First-principles data

Compound & Space group & System & Functional & Remark & Result \\
\hline
orthorhombic Sr$_2$Cu$_3$O$_5$ & Cmmm, orthorhombic & - & BEEF-vdW & - & N(E) within ~0.4 eV of E$_F$ 0.266 states/eV per atom \\
tetragonal YZrAs & P4/nmm, tetragonal & (100) face, 10.2 Å thick film & r²SCAN & - & surface formation energy 1.45 J/m2 \\
triclinic KAgReBr$_3$Cl$_3$ & P1, triclinic & - & MACE-MPA-0 (machine-learned potential) & doubtful: it relaxed to a cell whose proportions differ from the given one's by over 8% & bulk modulus B$_0$ 10 GPa \\
Cs2Mo3As3 & P-6m2 & Al substituting for As (site 2 of 2), 1 in 12 & OFR2 & - & N(E) within ~0.4 eV of E$_F$ 0.562 states/eV per atom \\